First-principles data

La2PtAu [No. 11] | r2SCAN meta-GGA | 5d-projected local density of states at the Fermi level per eV per lanthanum atom 0.98 | 4f-projected local density of states at the Fermi level per eV per lanthanum atom 0.10 | 5d-projected local density of states at the Fermi level per eV per platinum atom 0.11 | 5d-projected local density of states at the Fermi level per eV per gold atom 0.046
CaRhPdGa2 [No. 119] | r2SCAN meta-GGA | 3d-projected local density of states at the Fermi level per eV per calcium atom 0.32 | 4d-projected local density of states at the Fermi level per eV per rhodium atom 0.39 | 4d-projected local density of states at the Fermi level per eV per palladium atom 0.12 | 4s-projected local density of states at the Fermi level per eV per gallium atom 0.058 | 4p-projected local density of states at the Fermi level per eV per gallium atom 0.38
BaSrAg5Al5 [Amm2] | r2SCAN meta-GGA | 5d-projected local density of states at the Fermi level per eV per barium atom 0.62 | 4d-projected local density of states at the Fermi level per eV per strontium atom 0.57 | 4d-projected local density of states at the Fermi level per eV per silver atom 0.046 | 3p-projected local density of states at the Fermi level per eV per aluminum atom 0.36
Co3Ni2Rh2 [No. 12] | r2SCAN meta-GGA | 3d-projected local density of states at the Fermi level per eV per cobalt atom 0.96 | 3d-projected local density of states at the Fermi level per eV per nickel atom 0.85 | 4d-projected local density of states at the Fermi level per eV per rhodium atom 0.86
SrNi [No. 63] | r2SCAN meta-GGA | 4d-projected local density of states at the Fermi level per eV per strontium atom 0.30 | 3d-projected local density of states at the Fermi level per eV per nickel atom 0.56
MoFeRh2 [No. 139] | r2SCAN meta-GGA | 4d-projected local density of states at the Fermi level per eV per molybdenum atom 0.68 | 3d-projected local density of states at the Fermi level per eV per iron atom 0.81 | 4d-projected local density of states at the Fermi level per eV per rhodium atom 0.39
Ca2RhIrSn4 [No. 38] | r2SCAN meta-GGA | 3d-projected local density of states at the Fermi level per eV per calcium atom 0.26 | 4d-projected local density of states at the Fermi level per eV per rhodium atom 0.33 | 5d-projected local density of states at the Fermi level per eV per iridium atom 0.35 | 5s-projected local density of states at the Fermi level per eV per tin atom 0.040 | 5p-projected local density of states at the Fermi level per eV per tin atom 0.29
Ba3In2Sn4 [No. 12] | r2SCAN meta-GGA | 5d-projected local density of states at the Fermi level per eV per barium atom 0.11 | 5s-projected local density of states at the Fermi level per eV per indium atom 0.020 | 5p-projected local density of states at the Fermi level per eV per indium atom 0.034 | 5s-projected local density of states at the Fermi level per eV per tin atom 0.009 | 5p-projected local density of states at the Fermi level per eV per tin atom 0.15
BaNiSi [No. 64] | r2SCAN meta-GGA | 5d-projected local density of states at the Fermi level per eV per barium atom 0.74 | 3d-projected local density of states at the Fermi level per eV per nickel atom 0.71 | 3p-projected local density of states at the Fermi level per eV per silicon atom 0.68
HfAu8 [No. 139] | r2SCAN meta-GGA | 5d-projected local density of states at the Fermi level per eV per hafnium atom 1.19 | 5d-projected local density of states at the Fermi level per eV per gold atom 0.11
BaRhInSn [No. 160] | r2SCAN meta-GGA | 5d-projected local density of states at the Fermi level per eV per barium atom 0.50 | 4d-projected local density of states at the Fermi level per eV per rhodium atom 0.69 | 5s-projected local density of states at the Fermi level per eV per indium atom 0.048 | 5p-projected local density of states at the Fermi level per eV per indium atom 0.51 | 5s-projected local density of states at the Fermi level per eV per tin atom 0.049 | 5p-projected local density of states at the Fermi level per eV per tin atom 0.48
Sc2Pt4Ga3 [C2/m] | r2SCAN meta-GGA | 3d-projected local density of states at the Fermi level per eV per scandium atom 0.34 | 5d-projected local density of states at the Fermi level per eV per platinum atom 0.13 | 4s-projected local density of states at the Fermi level per eV per gallium atom 0.037 | 4p-projected local density of states at the Fermi level per eV per gallium atom 0.23
Lu2NS [No. 194] | r2SCAN meta-GGA | 5d-projected local density of states at the Fermi level per eV per lutetium atom 0.57 | 4f-projected local density of states at the Fermi level per eV per lutetium atom 0.004 | 2p-projected local density of states at the Fermi level per eV per nitrogen atom 0.058 | 3p-projected local density of states at the Fermi level per eV per sulfur atom 0.060
Ca4AgAu5 [P4/mmm] | r2SCAN meta-GGA | 3d-projected local density of states at the Fermi level per eV per calcium atom 0.52 | 4d-projected local density of states at the Fermi level per eV per silver atom 0.012 | 5d-projected local density of states at the Fermi level per eV per gold atom 0.043
Ba3Ca2Bi4 [No. 12] | r²SCAN+rVV10 | 5d-projected local density of states at the Fermi level per eV per barium atom 0.12 | 3d-projected local density of states at the Fermi level per eV per calcium atom 0.12 | 6s-projected local density of states at the Fermi level per eV per bismuth atom 0.007 | 6p-projected local density of states at the Fermi level per eV per bismuth atom 0.38
Ba2Pd5Au12 [No. 166] | r2SCAN meta-GGA | 5d-projected local density of states at the Fermi level per eV per barium atom 0.23 | 4d-projected local density of states at the Fermi level per eV per palladium atom 0.33 | 5d-projected local density of states at the Fermi level per eV per gold atom 0.072
Y5Mn2C7 [No. 65] | r2SCAN meta-GGA | 4d-projected local density of states at the Fermi level per eV per yttrium atom 0.16 | 3d-projected local density of states at the Fermi level per eV per manganese atom 0.32 | 2p-projected local density of states at the Fermi level per eV per carbon atom 0.070
Sr3Au4Al4 [No. 217] | r2SCAN meta-GGA | 4d-projected local density of states at the Fermi level per eV per strontium atom 1.14 | 5d-projected local density of states at the Fermi level per eV per gold atom 0.10 | 3p-projected local density of states at the Fermi level per eV per aluminum atom 0.70
Zr3RhPt2Al3 [No. 189] | r2SCAN meta-GGA | 4d-projected local density of states at the Fermi level per eV per zirconium atom 0.75 | 4d-projected local density of states at the Fermi level per eV per rhodium atom 0.24 | 5d-projected local density of states at the Fermi level per eV per platinum atom 0.19 | 3p-projected local density of states at the Fermi level per eV per aluminum atom 0.32
Ti2IrPt5 [No. 55] | r2SCAN meta-GGA | 3d-projected local density of states at the Fermi level per eV per titanium atom 0.24 | 5d-projected local density of states at the Fermi level per eV per iridium atom 0.65 | 5d-projected local density of states at the Fermi level per eV per platinum atom 0.45
Ti3NbSn2N2 [P3m1] | r2SCAN meta-GGA | 3d-projected local density of states at the Fermi level per eV per titanium atom 1.04 | 4d-projected local density of states at the Fermi level per eV per niobium atom 0.68 | 5s-projected local density of states at the Fermi level per eV per tin atom 0.032 | 5p-projected local density of states at the Fermi level per eV per tin atom 0.22 | 2p-projected local density of states at the Fermi level per eV per nitrogen atom 0.074
CaLa2SnN [P4/mmm] | r²SCAN+rVV10 | 3d-projected local density of states at the Fermi level per eV per calcium atom 0.28 | 5d-projected local density of states at the Fermi level per eV per lanthanum atom 0.75 | 4f-projected local density of states at the Fermi level per eV per lanthanum atom 0.077 | 5s-projected local density of states at the Fermi level per eV per tin atom 0.008 | 5p-projected local density of states at the Fermi level per eV per tin atom 0.11 | 2p-projected local density of states at the Fermi level per eV per nitrogen atom 0.030
AgCuF4 [I4/mcm] | r²SCAN+U | 4d-projected local density of states at the Fermi level per eV per silver atom 1.89 | 3d-projected local density of states at the Fermi level per eV per copper atom 0.24 | 2p-projected local density of states at the Fermi level per eV per fluorine atom 0.38
BaAgInGe2 [No. 119] | r2SCAN meta-GGA | 5d-projected local density of states at the Fermi level per eV per barium atom 0.19 | 4d-projected local density of states at the Fermi level per eV per silver atom 0.039 | 5s-projected local density of states at the Fermi level per eV per indium atom 0.088 | 5p-projected local density of states at the Fermi level per eV per indium atom 0.10 | 4s-projected local density of states at the Fermi level per eV per germanium atom 0.040 | 4p-projected local density of states at the Fermi level per eV per germanium atom 0.20
MgHfZr2 [No. 123] | r2SCAN meta-GGA | 5d-projected local density of states at the Fermi level per eV per hafnium atom 0.43 | 4d-projected local density of states at the Fermi level per eV per zirconium atom 1.24
Sr2MgZn3 [Fmmm] | r2SCAN meta-GGA | 4d-projected local density of states at the Fermi level per eV per strontium atom 1.10 | 3d-projected local density of states at the Fermi level per eV per zinc atom 0.006
LaCoNi [No. 187] | r2SCAN meta-GGA | 5d-projected local density of states at the Fermi level per eV per lanthanum atom 0.14 | 4f-projected local density of states at the Fermi level per eV per lanthanum atom 0.014 | 3d-projected local density of states at the Fermi level per eV per cobalt atom 0.12 | 3d-projected local density of states at the Fermi level per eV per nickel atom 0.083
LaMg2InGe [No. 107] | r2SCAN meta-GGA | 5d-projected local density of states at the Fermi level per eV per lanthanum atom 0.87 | 4f-projected local density of states at the Fermi level per eV per lanthanum atom 0.11 | 5s-projected local density of states at the Fermi level per eV per indium atom 0.087 | 5p-projected local density of states at the Fermi level per eV per indium atom 0.44 | 4s-projected local density of states at the Fermi level per eV per germanium atom 0.055 | 4p-projected local density of states at the Fermi level per eV per germanium atom 0.22
Ba3PtAu [No. 65] | r2SCAN meta-GGA | 5d-projected local density of states at the Fermi level per eV per barium atom 0.87 | 5d-projected local density of states at the Fermi level per eV per platinum atom 0.065 | 5d-projected local density of states at the Fermi level per eV per gold atom 0.033
Y2MgN [No. 194] | r2SCAN meta-GGA | 4d-projected local density of states at the Fermi level per eV per yttrium atom 0.61 | 2p-projected local density of states at the Fermi level per eV per nitrogen atom 0.055
NaCu2MnCl6 [No. 15] | r²SCAN+U | 3d-projected local density of states at the Fermi level per eV per copper atom 1.60 | 3d-projected local density of states at the Fermi level per eV per manganese atom 0.18 | 3p-projected local density of states at the Fermi level per eV per chlorine atom 0.28
NdCu2Si2 [No. 139] | r2SCAN meta-GGA | 5d-projected local density of states at the Fermi level per eV per neodymium atom 0.39 | 3d-projected local density of states at the Fermi level per eV per copper atom 0.086 | 3p-projected local density of states at the Fermi level per eV per silicon atom 0.24